crystal	case	theory	remark	ΔE for removal of neutral O to infinity (all atoms frozen) [eV]
(101) α-cristobalite SiO$_{2}$ with an OCH$_{3}$ density of 4.9 nm⁻²	recoil ejection of O from the surface, kick along the outward normal to the O atom, which has 2 O-Si bonds to the surface and lies 3.31 Å below the highest atom, 1.63 nm² cell at 0 K	r²SCAN+rVV10 on r²SCAN geometries	not checked against measurements	9.58